Simulation summary

With r²SCAN+D3(BJ), we obtain for S6Sn2Ta [C2/m] an average Ta-site bond length (6 nearest neighbors) of 2.477 angstrom.
Calculations on S3Se5Sn3Ta [Pm] with rev-vdW-DF2 yield an average Ta-site bond length (6 nearest neighbors) of 2.533 angstrom.
With r2SCAN, we obtain for C4TaV2W [C2/m] an average Ta-site bond length (6 nearest neighbors) of 2.185 angstrom.
With r2SCAN, we obtain for CNNbTa [C2/m] an average Ta-site bond length (6 nearest neighbors) of 2.217 angstrom.